Computed values

* Ge adatom on Rh(110): RPBE (remark: the same calculation in r2SCAN+rVV10 missed its lab check on barriers) adatom migration barrier for hopping in the most favorable direction 0.294 eV, activation energy for adatom hopping in the second easiest direction 1.016 eV, surface exchange barrier 0.745 eV
* diffusion of the interstitial O along the (112)[1-10] symmetric tilt grain boundary in C11b WSi2: RPBE (remark: not checked against measurements; some host atoms leave their sites in the lowest form) E_seg relative to the same defect in bulk WSi2 (negative = bound) -1.87 eV
* otherwise bare Si(001)-(2×1) strained +1.5% in plane, reaction SiH2Cl* → SiHCl* + H* (decomposition of an adsorbed fragment; the group's H moves to a surface Si atom that is two bonds from its site) at the two atoms of one dimer (Si-SiH2Cl and Si-Cl), 2.44 nm² simulation cell: r²SCAN+rVV10 (remark: a bare dimer is flat rather than buckled in some state; on this stretched face a flat dimer may be lower; the reference surface relaxed to a lower form) zero-point vibrational energy correction to the barrier height -0.10 eV
* amorphous In-Ga-Zn oxide (In:Ga:Zn = 3:2:1), O atom (bonded to 2 In and 1 Ga; 3.56 Å from the defect) at an O vacancy holding two H (charge +2; as one H on metal and a hydroxyl; the missing O was bonded to 2 In and 1 Ga; nearest metals In at 2.0 Å, In at 2.1 Å, Ga at 2.8 Å, Ga at 3.0 Å and Ga at 3.4 Å): HSE06 on r²SCAN geometries (remark: such values missed their lab check; a learned potential made the glass) C_Q(¹⁷O) -4.09 MHz
* Ag-doped polar orthorhombic Hf0.5Zr0.5O2 (Pca2₁) with Ag on 6.25% of cation sites and charge-compensating vacancies on 4.69% of O sites, zero pressure, single Hf15Zr15Ag2O61 SQS realization, uniform (no nucleation or domain walls) switching via Pbcm with through-plane O displacement past the cations: PBEsol (remark: not checked against measurements) switching barrier Eb 166.9 meV per formula unit, ΔE between final and initial polarization states, E_final − E_initial, with dopants kept on their original sites 18.3 meV per formula unit, spontaneous polarisation along c, taken as half the switched charge 65.3 μC/cm²
* the reactant complex of the gas-phase ligand exchange Ta(CH3)3Cl2 + SiH3N(CH3)2 → Ta(N(CH3)2)(CH3)3Cl + SiH3Cl, singlet: PW6B95-D3(BJ)//ωB97X-D3(BJ) (remark: not checked against measurements) H − H(separated reactants) at 298 K -21.5 kJ/mol
* N2OSi2 (Cmc2_1), P_{Si}, spin state with total moment 1 μB for defect charge 0 and 0 μB for defect charge -1: DD-r²SCAN (remark: one charge is never the lowest (negative U); it has rearranged away from the named sites) (0/-) defect level above the top of the valence band 4.85 eV, (0/-) defect level below the bottom of the conduction band 3.20 eV
* bare W(110), one impact of a neutral 50 eV Ar atom, incident at 55° from the normal, on a line that passes 1.28 Å from W at the top and 1.59 Å from W at the top, slab at 0 K, depths below the host's highest atom, negative above it: r²SCAN molecular dynamics (remark: one trajectory, not a mean) projectile's kinetic energy 0.8 fs into the simulation 50.02 eV, projectile's kinetic energy 5 fs into the simulation 50.00 eV, projectile's kinetic energy 9.2 fs into the simulation 49.97 eV, projectile's kinetic energy 13.4 fs into the simulation 49.85 eV, projectile's kinetic energy 17.6 fs into the simulation 49.54 eV, projectile's kinetic energy 21.8 fs into the simulation 48.97 eV
* the reaction N2O* → N2* + O* on Mo(110) precovered with 1.7 PhEt per nm², 1.75 nm² cell, PhEt: ethylbenzene: RPBE//rev-vdW-DF2 (remark: it may split as it lands; the layer rearranges into a higher form than its reference, and a lower one may exist; the search may have missed a lower arrangement of the layer; no saddle was found on the path) maximum energy along the proposed reaction path, relative to the adsorbed reactant 0.17 eV
* short-circuited IrO2(100)/Hf0.5Zr0.5O2(001)/IrO2(100) capacitor with a polar Pca2_1 film and O-terminated electrodes, 8 cation planes thick, ordered alloy, rutile IrO2 strained to fit the film, abrupt single-domain model, polarization counted from cubic fluorite, with 1/2 O added for each outermost cation at its top interface, polarized toward the top interface, reached by spontaneous reversal from the opposite polarity, at the interface that the polarization points away from: r²SCAN+rVV10 (remark: not checked against measurements; the film reconstructed here) vertical distance between the outermost film cations and the electrode's surface plane 1.77 Å, buckling of the first electrode layer 0.42 Å, Bader charge summed over the near half of the electrode, per interface area -0.48 e/nm², average Bader charge of the film's outermost O atoms -1.07 e, maximum protrusion of film oxygen beyond the film's outermost cations 1.54 Å
* NiSi2 (Fm-3m), antimony impurity atoms dissolved, element-rich limits at μi = μi(pure element) or where a vacancy formation energy reaches zero, other compounds neglected: r2SCAN (remark: this method missed its lab check; this route is in doubt) equilibrium activation energy Q for diffusion via Si vacancies in the Ni-rich limit, measured from its lowest-energy site 0.82 eV, equilibrium Ea for Si-vacancy-assisted diffusion from the ground-state site, Si-rich 0.98 eV
* shorted MIM structure with ZrN(001) plates and a (001)-oriented Pca2_1 Hf0.5Zr0.5O2 insulator, 8 cation planes thick, ordered alloy, rock-salt ZrN strained to fit the film, abrupt single-domain model, polarization counted from cubic fluorite, polarized from bottom to top, with one O moved from the film's outermost layer into the electrode at the top interface, one per 53 Å², neutral cell, planes counted from the interface that the polarization points away from: r²SCAN+rVV10 (remark: not checked against measurements) defect-induced band shift in cation layer 7 with respect to the Fermi level -0.03 eV, defect-induced band shift in cation layer 8 with respect to the Fermi level 0.44 eV